transition-state theory on rev-vdW-DF2 on r2SCAN+rVV10 geometries gives one Cl atom on free-standing graphene with a single C vacancy whose 3 rim atoms are replaced by N (remark: not checked against measurements; bonds of the sheet break open; the atom probably desorbs more easily than it passes; rough, by a factor of ten or more; no tunnelling) a common logarithm of the rate per second of passage over the barrier through the sheet, from where it lands, at 25 °C of -79.2 and a common logarithm of the rate per second of passage over the barrier through the sheet, from where it lands, at 400 °C of -28.5.